First-principles data

compound, symmetry, system, theory, remark, result
Sc4As2Se3, C2/m, -, hybrid DFT (HSE06), -, enthalpy of formation -1.63 eV atom⁻¹
AsS2, P42nm, -, rev-vdW-DF2, -, calculated energy gap 0.00 eV
CO2, Pnma, at 1 GPa, HSE06+D3, -, largest O–ligand distance in the first coordination shell 1.162 Å; volume strain εV -9.716 %
Ti3Si2O, C2/m, -, DFT (r2SCAN), -, cell volume per atom 13.8 Å3/atom
MgHgSn2Sb4, I-4, -, DFT (PBEsol), -, cell volume per atom 34.3 Å3/atom
Ti4MoIr3, I4/mmm, -, PET-OMat-S (machine-learned potential), -, wavenumber of the lowest-lying optical phonon at the Brillouin zone centre (negative if imaginary) 106.6 cm^-1
Mn5CoPd3Pt, P4mm, -, DFT (PBEsol), -, cell volume per atom 13.8 Å3/atom
Y2TaN3O, Immm, -, DFT (PBEsol), -, enthalpy of formation -1.81 eV atom⁻¹
MoRh, P4/mmm, -, PET-OMat-S (machine-learned potential), -, cell volume per atom 14.7 Å3/atom
TaNbRuCo3, R3m, -, MACE-MPA-0 (machine-learned potential), -, cell volume per atom 13.5 Å3/atom
Bi2RuTiO6, C2/m, -, MACE-MPA-0 (machine-learned potential), -, cell volume per atom 13.0 Å3/atom
NaGdO2, R-3m, -, HSE06+BSE, doubtful, lowest direct exciton binding energy 0.779 eV; first bright exciton energy EX 4.860 eV; index of refraction at 589 nm (excitons included) 1.926